digallium pentatelluride (space group Cmc2<sub>1</sub>), Br substituting for Te, site 4a at 0 0.14 0.57; HSE06; (+/-) defect level above the top of the valence band 1.06 eV; (+/-) defect level below the bottom of the conduction band 0.18 eV
AgMg<sub>2</sub>AlTe<sub>4</sub> (space group I-42m), Be substituting for Al; HSE06; acceptor ionization energy (0/-) 0.26 eV; (0/-) defect level below the bottom of the conduction band 2.41 eV
Hg<sub>2</sub>P<sub>3</sub>Cl (space group C2/c), Se substituting for Cl; r2SCAN with HSE06 band edges; acceptor ionization energy (0/-) 0.32 eV; (0/-) defect level below the bottom of the conduction band 1.43 eV
Ba(NO3)Cl (space group Pnma), Cl on O's site, site 8d at 0.07 0.55 0.35; HSE06 (remark: further charges may be stable); (+/0) defect level above the top of the valence band 1.81 eV; donor ionization energy (+/0) 3.08 eV; acceptor ionization energy (0/-) 2.39 eV; (0/-) defect level below the bottom of the conduction band 2.51 eV
ZnBeTe<sub>2</sub> (space group Pmn2<sub>1</sub>), Mn substituting for Zn; r2SCAN+rVV10 with HSE06 band edges; acceptor ionization energy (0/-) 2.38 eV; (0/-) defect level below the bottom of the conduction band 0.19 eV
tetragonal yttrium orthoniobate (space group I4<sub>1</sub>/a), Ti substituting for Nb; HSE06; (+/-) defect level above the top of the valence band 1.20 eV; (+/-) defect level below the bottom of the conduction band 4.25 eV
2H-aluminium nitride, P substituting for N; HSE06 (remark: further charges may be stable); (4+/3+) defect level above the top of the valence band 0.01 eV; (4+/3+) defect level below the bottom of the conduction band 5.59 eV; (3+/2+) defect level above the top of the valence band 0.27 eV; (3+/2+) defect level below the bottom of the conduction band 5.33 eV; (2+/+) defect level above the top of the valence band 0.62 eV; (2+/+) defect level below the bottom of the conduction band 4.98 eV
SrSnSi3O9 (space group P-6c2), Li on Sr's site; DD-RSH-CAM (remark: further charges may be stable); acceptor ionization energy (0/-) 2.78 eV; (0/-) defect level below the bottom of the conduction band 5.53 eV
stibiocolumbite (NbSbO<sub>4</sub>), interstitial Nb; DD-RSH-CAM; (5+/4+) defect level above the top of the valence band 2.90 eV; (5+/4+) defect level below the bottom of the conduction band 1.40 eV; (4+/0) defect level above the top of the valence band 3.05 eV; (4+/0) defect level below the bottom of the conduction band 1.25 eV; acceptor ionization energy (0/-) 3.52 eV; (0/-) defect level below the bottom of the conduction band 0.77 eV
BaP<sub>3</sub> (space group C2/m), S substituting for P, site 8j at 0.08 0.27 0.71; HSE06 (remark: further charges may be stable); (+/-) defect level above the top of the valence band 0.97 eV; (+/-) defect level below the bottom of the conduction band 0.19 eV
GaPoBr (space group P2<sub>1</sub>/c), Zn substituting for Ga; HSE06 (remark: further charges may be stable); (+/0) defect level above the top of the valence band 0.34 eV; donor ionization energy (+/0) 1.86 eV; acceptor ionization energy (0/-) 0.46 eV; (0/-) defect level below the bottom of the conduction band 1.73 eV
CsAgCl2 (space group Cmcm), S on Cl's site, site 4c at 0 0.72 0.25; r2SCAN+rVV10 with HSE06 band edges (remark: further charges may be stable); acceptor ionization energy (0/-) 1.58 eV; (0/-) defect level below the bottom of the conduction band 2.21 eV